DFT results

[r2SCAN+rVV10] reconstructed fluorinated h-La₂O₃(0001) with F, after adsorption of 1.7 HF per nm², in-plane supercell area: 1.20 nm2 (remark: a rebuilt layer, which a real surface needn't reach): mean Bader atomic charge qB of added F bonded to 4 neighboring La, one or more of them over 0.6 Å higher than the F = -0.81 e, mean bonded F–La interatomic distance for introduced fluorine (coordinated by 4 La, at least one exceeding its height by more than 0.6 Å) = 2.550 Å
[r2SCAN+rVV10] germanium (111) surface, fully hydrogen-terminated with one H per top Ge atom, after adsorbing 9.6 H per nm², in-plane supercell area: 1.25 nm2 (remark: a rebuilt layer, which a real surface needn't reach): Bader charge state (average net charge) of newly added H attached to 1 Ge = -0.31 e, mean H-Ge bond distance for added H coordinated to 1 Ge = 1.530 Å
[r2SCAN+rVV10] Rh(111) slab, initially bare, with I surface coverage of 8.0 atoms per square nanometre, in-plane supercell area: 0.75 nm2 (remark: r2SCAN+rVV10's magnetism here may be an artefact): Bader charge state (average net charge) of newly added I attached to 1 Rh = -0.20 e, mean I-Rh bond distance for added I coordinated to 1 Rh = 2.753 Å
[r2SCAN+rVV10] HF/4H-SiC(11-20) at 3.7 HF nm⁻², from the clean surface, in-plane supercell area: 1.07 nm2: Bader charge state (average net charge) of newly added F attached to 1 Si = -0.89 e, mean F-Si bond distance for added F coordinated to 1 Si = 1.603 Å
[r2SCAN+rVV10] initially bare GaN(10-10), after replacing 2 N by 3 O at 4.1 places per nm², in-plane supercell area: 0.99 nm2: Bader charge state (average net charge) of newly added O attached to 3 Ga = -1.33 e, mean O-Ga bond distance for added O coordinated to 3 Ga = 1.898 Å
[r2SCAN+rVV10] Ir(111) slab, initially bare, with O surface coverage of 5.2 atoms per square nanometre, in-plane supercell area: 0.76 nm2: ⟨Q_Bader⟩ for added O bound to 3 Ir at an fcc site = -0.80 e, average O-Ir bond length for added O at an fcc hollow site bonded to 3 Ir = 2.040 Å
[r2SCAN+rVV10] initially bare Ta(110), after adsorbing 3.3 Cl per nm², 0.92 nm² cell: Bader charge state (average net charge) of newly added Cl attached to 3 Ta = -0.73 e, mean Cl-Ta bond distance for added Cl coordinated to 3 Ta = 2.603 Å
[r2SCAN+rVV10] hydroxylated (111) surface of bixbyite Y₂O₃ with 3.1 bridging OH groups per nm², following adsorption of 4.1 HCl per nm², in-plane supercell area: 1.94 nm2 (remark: a rebuilt layer, which a real surface needn't reach): Bader charge state (average net charge) of newly added H attached to 1 O = 0.59 e, mean H-O bond distance for added H coordinated to 1 O = 0.970 Å
[r2SCAN+rVV10] a rearranged form of bare β-Si3N4(0001), after adsorbing 0.7 HF per nm², 1.50 nm² cell: Bader charge state (average net charge) of newly added H attached to 1 N = 0.41 e, mean H-N bond distance for added H coordinated to 1 N = 1.015 Å